{"formula": "monoclinic ZrO2", "case": "point defect Pt_{Zr}, charge -3, spin 1/2, about C1 symmetry, nucleus: Zr with 7 O at 2.08 to 2.31 Å and 1 Pt at 2.79 Å, 2.79 Å from the atom with the most spin", "xc": "HSE06", "remark": "hardly checked against measurements for such a metal; this charge is never the stable one; the isotropic part lacks core polarization", "axial ⁹¹Zr hyperfine coupling b (A∥ = a + 2b) [MHz]": -0.54}
{"formula": "ordered Hf0.5Zr0.5O2", "sg": "Pc", "case": "point defect S_{O}, polar orthorhombic phase, Hf and Zr in alternate (001) planes, charge +3, spin 1/2, on the O site with 2 Hf and 1 Zr at a mean 2.11 Å, about C1 symmetry, nucleus: Zr with 7 O at 1.97 to 2.37 Å, 4.38 Å from the atom with the most spin", "xc": "HSE06", "remark": "this charge is never the stable one; the isotropic part lacks core polarization", "axial ⁹¹Zr hyperfine coupling b (A∥ = a + 2b) [MHz]": -4.75}